Simulation summary

| crystal | symmetry | theory | result |
|---|---|---|---|
| BaFeAtO6 | P312 | r2SCAN+U | density-of-states mass of conduction electrons 0.82 m0; 300 K effective density of conduction-band states NC 1.9e+19 cm^-3; spacing of the two lowest conduction bands in the spin channel of the CBM 0.59 eV; mh* 10 m0; m*_DOS,h 12 m0; effective DOS Nv (T = 300 K) 1.1e+21 cm^-3 |
| Gd₂Cs₂SeS₃ | P3m1, trigonal | r2SCAN+rVV10 | density-of-states mass of conduction electrons 1.0 m0; 300 K effective density of conduction-band states NC 2.5e+19 cm^-3; spacing of the two lowest conduction bands in the spin channel of the CBM 0.00 eV; mh* 1.1 m0; m*_DOS,h 2.3 m0; effective DOS Nv (T = 300 K) 8.7e+19 cm^-3 |
| RhAgK₂F₆ | Fm3̄m, cubic | DFT-r2SCAN | density-of-states mass of conduction electrons 2.1 m0; 300 K effective density of conduction-band states NC 7.7e+19 cm^-3; ΔE to next CB 1.05 eV; mh* 15 m0; m*_DOS,h 30 m0; effective DOS Nv (T = 300 K) 4.2e+21 cm^-3 |
| V₂NpRbO₈ | C2/m, monoclinic | DFT-r2SCAN | density-of-states mass of conduction electrons 2.1 m0; 300 K effective density of conduction-band states NC 7.8e+19 cm^-3; spacing of the two lowest conduction bands in the spin channel of the CBM 0.21 eV; energy distance to the bottom of the conduction band of opposite spin 0.66 eV; mh* 42 m0; m*_DOS,h 15 m0 |
| ilmenite-type MgGeO3 | R-3 | DFT-r2SCAN | density-of-states mass of conduction electrons 0.36 m0; 300 K effective density of conduction-band states NC 5.4e+18 cm^-3; ΔE to next CB 2.90 eV; mh* 3.4 m0; m*_DOS,h 11 m0; effective DOS Nv (T = 300 K) 9e+20 cm^-3 |
| Bi₂CaBa₃O₉ | Immm, orthorhombic | DFT-r2SCAN | density-of-states mass of conduction electrons 0.47 m0; 300 K effective density of conduction-band states NC 8.1e+18 cm^-3; ΔE to next CB 1.73 eV; mh* 2.7 m0; m*_DOS,h 3.9 m0; effective DOS Nv (T = 300 K) 1.9e+20 cm^-3 |
| caesium metagermanate (Cs₂GeO₃) | P2₁/c, monoclinic | DFT-r2SCAN | density-of-states mass of conduction electrons 0.42 m0; 300 K effective density of conduction-band states NC 6.9e+18 cm^-3; ΔE to next CB 0.53 eV; mh* 46 m0; m*_DOS,h 15 m0; effective DOS Nv (T = 300 K) 1.5e+21 cm^-3 |
| TaLi₆KO₆ | R3̄m, rhombohedral | DFT-r2SCAN | density-of-states mass of conduction electrons 7.8 m0; 300 K effective density of conduction-band states NC 5.5e+20 cm^-3; ΔE to next CB 0.13 eV; mh* 2.0 m0; m*_DOS,h 2.1 m0; effective DOS Nv (T = 300 K) 7.9e+19 cm^-3 |
| NpSr₂NaTe₄ | P2/m, monoclinic | r2SCAN+rVV10 | density-of-states mass of conduction electrons 0.64 m0; 300 K effective density of conduction-band states NC 1.3e+19 cm^-3; spacing of the two lowest conduction bands in the spin channel of the CBM 0.44 eV; mh* 1.0 m0; m*_DOS,h 1.1 m0; effective DOS Nv (T = 300 K) 2.8e+19 cm^-3 |
| NaTl4In3Br8 | R-3m | r2SCAN+rVV10 | density-of-states mass of conduction electrons 0.29 m0; 300 K effective density of conduction-band states NC 3.9e+18 cm^-3; ΔE to next CB 0.10 eV; mh* 0.36 m0; m*_DOS,h 0.58 m0; effective DOS Nv (T = 300 K) 1.1e+19 cm^-3 |
| MnNiSe₂ | P3̄m1, trigonal | DFT-r2SCAN | density-of-states mass of conduction electrons 1.2 m0; 300 K effective density of conduction-band states NC 3.2e+19 cm^-3; spacing of the two lowest conduction bands in the spin channel of the CBM 0.58 eV; energy distance to the bottom of the conduction band of opposite spin 0.62 eV; mh* 0.60 m0; m*_DOS,h 0.69 m0 |
| SnCd₂S₄ | I4̄, tetragonal | r2SCAN+rVV10 | density-of-states mass of conduction electrons 0.21 m0; 300 K effective density of conduction-band states NC 2.4e+18 cm^-3; ΔE to next CB 1.63 eV; mh* 0.92 m0; m*_DOS,h 2.3 m0; effective DOS Nv (T = 300 K) 8.7e+19 cm^-3 |